{"compound": "ScCuAs2", "space_group": "P4/nmm, No. 129", "method": "LDA", "density of states within about 0.2 eV of the Fermi level [states/eV per atom]": 0.281}
{"compound": "CaPd2P2", "space_group": "I4/mmm, No. 139", "method": "PBE", "density of states within about 0.2 eV of the Fermi level [states/eV per atom]": 0.359}
{"compound": "cubic Laves phase SrPd2", "method": "r2SCAN", "density of states within about 0.2 eV of the Fermi level [states/eV per atom]": 0.360, "Drude plasma energy (mean over directions) [eV]": 2.881, "resistivity times mean free path, ρλ (mean over directions) [10⁻¹⁶ Ω m²]": 31.43}
{"compound": "TaAlN2", "space_group": "P3m1, No. 156", "method": "PBEsol", "density of states within about 0.2 eV of the Fermi level [states/eV per atom]": 0.496, "mean Fermi velocity [10⁵ m/s]": 3.157, "shear modulus (Hill average) [GPa]": 73.45, "Young's modulus (Hill average) [GPa]": 197.8, "elastic constant C11 [GPa]": 322.5, "elastic constant C12 [GPa]": 120.9}